With PET-OMAD-S (machine-learned potential), we obtain for polar orthorhombic ZrO₂ ((001)-plane biaxial strain: +1%) (remark: without LO-TO splitting) a highest phonon wavenumber at q = 0 (without LO–TO splitting) of 685 1/cm. When unstrained ZrO2 (monoclinic, P21/c) is measured, the highest zone-centre phonon is 757 cm⁻¹ (highest Raman-active mode, Raman spectroscopy).
Calculations on HfSiC₂ in R3m (+1.5% [11̄00] uniaxial strain) with DFT (PBE) (remark: without LO-TO splitting) yield a highest phonon wavenumber at q = 0 (without LO–TO splitting) of 761 1/cm.